Simulation summary

* Fe3B4 (#71), sulfur substitutional on boron (9-fold site), substitution level 1/20: r²SCAN density of states within about 0.4 eV of the Fermi level 0.464 states/eV per atom, spin polarisation near the Fermi level -29.37 %, net spin moment of the cell 27.81 μB, largest spin moment on one atom 2.503 μB
* Pd2Cu7 (P-31m), (11-20) surface, 9.0 Å film: r2SCAN+SOC (remark: doubtful: it includes the strain energy of another functional's geometry) surface energy 1.71 J/m²
* CdZn2Se3 (10-10) surface (#157), film 12.2 angstroms in thickness: HSE12s+SOC ionization energy 6.25 eV
* Rb2ZrCl4Br2 (#12), indium substitutional on zirconium, substitution level 1/4: r²SCAN (remark: doubtful) net spin moment of the cell 0.994 μB
* Y8BTe4Se3 (#166), phosphorus substitutional on tellurium (site 1 of 2), substitution level 1/8: HSE06 density of states within about 0.4 eV of the Fermi level 0.274 states/eV per atom
* W2O3I4 (#12): SCAN+rVV10 volume 25.7 Å³ per atom
* MgAg2InF7 (#74): SOGGA11 calculated widest gap near the Fermi level 2.455 eV, calculated gap between filled and empty levels 2.455 eV
* Mg9LaRh3 (#2), neutral rhodium-on-magnesium antisite defect (next to 8 Mg and 2 Rh), relative to the pure elements, supercell of 26 atoms: rev-vdW-DF2 (remark: doubtful: it includes the strain energy of another functional's geometry) formation energy -0.72 eV
* Cd7ZnS5Se3 (#156), arsenic substitutional on selenium (site 1 of 3), substitution level 1/9: HSE06 (remark: doubtful: it includes the strain energy of another functional's geometry) substitution energy 2.36 eV
* Ruddlesden–Popper Sr2LaMn2O7, neutral oxygen vacancy defect (site 1 of 3), supercell of 48 atoms: HSE06 density of states within about 0.4 eV of the Fermi level 0.039 states/eV per atom, spin polarisation near the Fermi level 100 %, net spin moment of the cell 30 μB, largest spin moment on one atom 3.424 μB
* tungstenite (tungsten disulfide) (#194), sheet, number of layers: 1: rev-vdW-DF2 electron effective mass 0.32 electron masses
* Ti3WAl2C2 (#156), neutral tungsten-on-aluminum antisite defect (next to 6 Al and 6 Ti), supercell of 32 atoms: LDA density of states within about 0.4 eV of the Fermi level 0.508 states/eV per atom